crystal  space group  case  measured  functional  valence band maximum below the vacuum level [eV]
aluminum nitride(10-10) slab  -  8.1 Å film  AlN (P63mc): ionisation energy 9.5 eV (air-exposed epitaxial film, unchanged after sputter and anneal, synchrotron ARUPS)  PBE+D2  5.64
trigonal Cd₂ZnTe₃(11-20) slab  P3m1  6.9 Å film  -  rev-vdW-DF2  5.45
hexagonal aluminum monoxycarbide(11-20) slab  P-6m2  5.1 Å film  -  HSE06@PBE  5.38
GaAlNP  P3m1  (11-20) surface, 5.2 Å film  -  LDA  5.49